DFT results

monoclinic LaYNb2O8 (C2, #5) was studied in SevenNet-0 (machine-learned potential) (remark: doubtful: the reference from which the result counts may be unsound), where its energy of mixing ΔE_mix (reference states: LaNbO4 and YNbO4, both in space group C2/c) equals 11.48 meV atom⁻¹.